Q: What does DFT-r2SCAN give for an O vacancy with added 2 H near the interface of amorphous SiO$_2$ on amorphous InGaZnO$_4$ (model 2) (5.7 Å into the a-SiO$_2$ from interface 2) (remark: one site in one model; not checked against measurements)?
A: The binding energy (positive if bound) relative to 2 separate atoms of interstitial H 5.0 Å into the amorphous SiO2 (Fermi level at the CBM of amorphous InGaZnO4) is 2.02 eV.